Calculated properties

formula, space group, system, functional, result
GePb2Sn, #25, -, DFT-PBEsol, lattice constant a 4.510 Å; lattice constant b 4.602 Å; lattice constant c 6.629 Å; density 7.311 g/cm³; mean distance to the nearest neighbour 2.760 Å; mean distance from Pb to its 4 nearest neighbours 2.880 Å
InNTi2, #194, "O on the N site (O_{N}), 1-in-8 replacement", DFT-PBEsol, lattice constant a 3.047 Å; lattice constant c 13.94 Å; mean distance from the doped site to its 6 nearest neighbours 2.110 Å; change in volume per atom -0.108 %
O18TlW6, #183, "Mn on the W site (Mn_{W}) (site 1 of 2), 1-in-6 replacement", DFT-PBEsol, lattice constant a 7.248 Å; lattice constant c 7.764 Å; mean distance from the doped site to its 6 nearest neighbours 1.865 Å; change in volume per atom -1.786 %
BiIn2SbTe6, -, 2D slab, DFT-PBE, lattice constant a 4.335 Å; lattice constant b 7.473 Å; height between the outermost atoms 7.324 Å